{"formula": "Co3Ni2", "sg": "P-3m1, #164", "xc": "PET-OMat-S (machine-learned potential)", "shear modulus (Hill average) [GPa]": 89.52, "Young's modulus (Hill average) [GPa]": 227.4, "elastic constant C11 [GPa]": 300.8, "elastic constant C12 [GPa]": 111.8, "elastic constant C13 [GPa]": 81.28, "elastic constant C33 [GPa]": 335.4}
{"formula": "V4MoGe3", "sg": "I4/mcm, #140", "xc": "PBEsol", "theoretical band gap [eV]": 0.0}